{"compound": "regular Si–Si bond with a single additional F atom, near the SiO2/Si-strained Si0.5Ge0.5(001) interface", "system": "d_int = 1.6 Å (in Si0.5Ge0.5, from interface #1)", "method": "HISS", "remark": "one site in one model; a metastable level in HSE06; the passivant doesn't stay bonded at the defect; its depth differs with its charge; the same calculation in HSE06 missed its lab check", "thermodynamic charge transition level ε(+1/0) referenced to the Si0.5Ge0.5 valence band maximum [eV]": 0.66, "thermodynamic charge transition level ε(0/-1) referenced to the Si0.5Ge0.5 valence band maximum [eV]": 0.58}